| formula | symmetry | case | method | result |
|---|---|---|---|---|
| LaTaO₄ | I-4m2 | ε_[110] = +0.5%, uniaxial | HSE06@PBE | calculated electronic band gap 4.17 eV |
| La2CoMnO6 | Fm-3m | - | PET-OMat-S (machine-learned potential) | V/N 11.6 A^3/atom |
| Cd7ZnSe8 | P3m1 | - | DFT (PBE) | formation energy from the elements -0.66 eV per atom |
| CaCdCl₄ | - | ultrathin sheet, uniaxial strain of -3% in the sheet plane, transverse to the shortest primitive vector | revPBE+D3 | ionization energy 8.15 eV |